[DFT-HSE06] V_O–N complex (2 N in place of 2 O next to the vacancy) near the a-SiO2/a-InGaZnO4 interface in model 2, within non-crystalline InGaZnO4, 0.5 Å from interface no. 2 (remark: one site in one model; the defect moves or rebonds away from this site; this method missed its lab check): isotropic N-14 hyperfine coupling of the atom with the most spin (charge state -1) = 30.5 MHz
[DFT-HSE06] (Si2Ga)≡N• dangling bond near the Si3N4/polar GaN interfaces, 1.4 Å into amorphous Si3N4 from interface 1 (Ga face, (0001), of GaN) (remark: one site in one model; this method missed its lab check): isotropic N-14 hyperfine coupling of the atom with the most spin (charge state 0) = 34.6 MHz